Computed values

| compound | case | functional | remark | result |
|---|---|---|---|---|
| gaseous Ru(allyl)(CO) | name: (allyl)(carbonyl)ruthenium | ωB97M-V//ωB97X-D3(BJ) | a ground state's spin is unsure | contribution of ruthenium 4d atomic orbitals to the molecular orbital holding the excess electron in the relaxed anion 83 %; contribution of ruthenium 5s atomic orbitals to the molecular orbital holding the excess electron in the relaxed anion 12 %; root-mean-square orbital radius r<sub>rms</sub> of the excess electron (relaxed anion) 1.4 Å |
| amorphous In-Ga-Zn-O (In:Ga:Zn = 1:3:2) | O atom (bonded to 2 Ga and 1 Zn; 3.29 Å from the defect) at interstitial H (charge +1; as a hydroxyl; nearest metals Zn at 2.4 Å, Zn at 2.5 Å, Ga at 2.6 Å, Zn at 2.7 Å and In at 2.7 Å) | HSE06 on r2SCAN geometries | such values missed their lab check; a learned potential made the glass; the sign means little, as η is near 1 | ¹⁷O quadrupole coupling constant (C_Q) -5.25 MHz |
| gaseous AlH2(SMe) | name: dihydrido(methanethiolato)aluminium | B2GP-PLYP-D3(BJ)//ωB97X-D3(BJ) | not checked against measurements | IE_v 9.40 eV; adiabatic ionization potential 8.96 eV; EA_ad 0.32 eV; vertical detachment energy of the anion 1.15 eV |
| amorphous InGaZnO<sub>4</sub> (a-InGaZnO<sub>4</sub>) | Ga atom (bonded to 4 O; 2.61 Å from the defect) at an O vacancy (charge +2; the missing O was bonded to 1 In and 2 Ga; nearest metals In at 2.1 Å, Ga at 2.6 Å, Ga at 2.7 Å, Ga at 2.8 Å and Zn at 3.0 Å) | r²SCAN | such values missed their lab check; a learned potential made the glass; includes a lasting rearrangement of the glass | quadrupole interaction constant C_Q of the ⁷¹Ga nucleus 12.4 MHz; quadrupole asymmetry parameter η 0.53 |